With r2SCAN on HSE06 geometries, we obtain for a substitutional zinc atom in Si (charge -1, spin 1/2, about Cs symmetry, nucleus: Si with 4 Si at 2.35 to 2.36 Å, 5.98 Å from the atom with the most spin) (remark: the isotropic part lacks core polarization) a ²⁹Si Fermi contact term of -11.3 MHz and a b(²⁹Si) (A∥ = a + 2b) of -3.51 MHz.